Simulation summary

crystal, space group, case, method, D(E) averaged from about 0.4 eV below to about 0.4 eV above E_F [states/eV per atom]
V₆FeIr, Pm-3, -, OFR2, 0.774
V₁₁Ir, C2/m, "neutral vanadium vacancy defect (Va_V) (site 2 of 5), supercell of 24 atoms", r2SCAN+SOC, 1.244
NbMo₃S₂Se₆, P3m1, "neutral molybdenum self-interstitial (Moᵢ), supercell of 36 atoms", rMS-RPBEl, 0.250
α-YC₂, -, "fluorine incorporated on the carbon sublattice (F_C), 1 of 16 replaced", WC, 0.245
Rh3Cu5, R-3m, "neutral Rh vacancy, 32-atom cell", DFT (PBEsol), 0.870
SrCa2ZnN, P4/mmm, "neutral Zn vacancy, 30-atom cell", BEEF-vdW, 0.697
Sn₂Ge₃SiC₂, Pm, -, r2SCAN meta-GGA, 0.197
CsGaP, Immm, "neutral cesium vacancy defect (v_Cs), supercell of 30 atoms", HSE06 hybrid DFT, 0.155
Ti₃Pd₅, P4/mmm, -, r2SCAN+rVV10, 0.699
A15 Mo₃Si, -, "rhenium incorporated on the silicon sublattice (Re_Si), 1 of 8 replaced", HSE06 hybrid DFT, 0.490
Ga₄Al₂P₄SbAs, Cmmm, -, TPSS, 0.440
Ta₅Al₃, Cmmm, "niobium incorporated on the tantalum sublattice (Nb_Ta) (site 1 of 3), 1 of 20 replaced", optB86b-vdW, 0.624